Simulation summary

W4Ni4BeB3 (Pm) | r2SCAN, with independent particles | film extinction coefficient at 365 nm 2.96 | index of refraction of the film at 365 nm 3.04
ScSiSe3 (P-31m), temperature: 300 | r2SCAN+rVV10 | c-axis lattice thermal conductivity at room temperature from the Boltzmann transport equation with r2SCAN 1.83 W/(m K)
Cs2LaReN4 (P21), temperature: 300 | Boltzmann equation in r2SCAN | ⟨Γ/ω⟩ (phonon BTE, r2SCAN, 300 K) 8.92 %
CaCdO2 (P4/mmm) | DFT-r2SCAN | decomposition energy (negative if stable) 2 meV atom⁻¹
Sm3Ni6Sb5 (P21/m) | r2SCAN+rVV10 | Drude plasma energy (maximum over directions) 3.72 eV | plasma frequency anisotropy ωp,max/ωp,mid 1.6
MgCo2O4 (Fd-3m) | DFT-r2SCAN | proportion of the positive part of the thermal expansion coefficient α at room temperature cancelled by phonons with Grüneisen parameter γ < 0, from the r2SCAN functional 5 % | r2SCAN full-QHA average linear CTE at room temperature 4.6 ppm/K
NaSrCdAlS4 (Pc) | DFT-r2SCAN | heat of formation -1.47 eV/atom
Ge2SiAs (R-3m) | DFT-HSE06 | calculated Eg^dir 0.63 eV
Mo2AlGe3 (P4mm) | DFT-r2SCAN | heat of formation -0.16 eV/atom
Ti3O5 (C2/m) | DFT-r2SCAN | shear elastic modulus 64 GPa | E-modulus 173 GPa
La2InGaO6 (P21/c), wavelength: 193, thickness: 2000, diameter: 50, bias: 3, gap: HSE06, bands: semilocal | AMSET (on r2SCAN's bands) | electron mobility (μe) in the PD 57.6 cm² V⁻¹ s⁻¹ | μp in the photodiode 3.7 cm² V⁻¹ s⁻¹
CaNiCuP2 (I-4m2), (103) slab, spin polarization neglected | DFT-r2SCAN | surface energy per unit area 0.84 J/m2
BeSi5C4N2 (P-4m2) | DFT-r2SCAN | net magnetization 0.00 Bohr magnetons per atom
Bi2Ti2O7 (P32) | r2SCANh (remark: without LO-TO splitting) | highest optical phonon frequency at Γ 810 cm⁻¹
NaCl-type GaP | DFT-r2SCAN | shear elastic modulus 37 GPa | E-modulus 100 GPa; vs expt.: GaP (F-43m): shear modulus 56 GPa (polycrystal, 298 K); GaP (zincblende, F-43m): Young's modulus 142.9 GPa (isotropic polycrystal average)
Ta2V3Si (P63/mmc), (20-21) slab | DFT-r2SCAN | surface energy per unit area 2.75 J/m2
Re2GaAlSi2 (P4mm) | HSEsol, of the electrons alone, at long wavelengths | birefringence δ 0.228 | optical refractive index 4.027
TaNb2In (P42/mmc) | DFT-r2SCAN | heat of formation -0.01 eV/atom
Ca3Ag4I10 (P-1) | Meep, on r2SCAN with the gap of HSE06 | extinction ratio of the wire grid at 193 nm 41.4 dB | optical transmission through the wire-grid polarizer (WGP) at 193 nm 29 %
CaVP4O12 (C2/c) | r2SCAN+U | heat of formation -2.63 eV/atom
Cu2MgO4 (I41/a) | r2SCAN+U | volume 9.6 Å³ per atom
TiMn3As4 (P63/mmc) | DFT-r2SCAN | heat of formation -0.57 eV/atom
BaCo2Mn2O8 (C2/m) | r2SCAN+U | calculated band gap 2.25 eV
HfNbONS2 (P21) | G0W0 with spin-orbit coupling | calculated band gap 2.40 eV
Zr3SnO (Cmcm) | DFT-r2SCAN | volume 18.2 Å³ per atom
Hf3Be4C5 (R-3m) | DFT-r2SCAN | B0 227 GPa
Ta2CN (P63/mmc) | r2SCAN, from the Fermi surface | mean plasma frequency 4.63 eV
CsSbS2 (C2/c) | DFT-r2SCAN | optical dielectric constant calculated with r2SCAN 4.51
CuPt-ordered Ga2AsP | DFT-r2SCAN | crystallographic density Dx 4.74 g/cm³ | decomposition energy (negative if stable) 10 meV atom⁻¹ | cohesion energy 3.46 eV/atom
GdTaO3 (Amm2) | DFT-r2SCAN | heat of formation -3.23 eV/atom
K2HgZn2SiTe6 (C2/c) | DFT-HSE06 | calculated band gap 1.79 eV
SnGeTe2 (Pmc21) | DFT-r2SCAN | heat of formation -0.12 eV/atom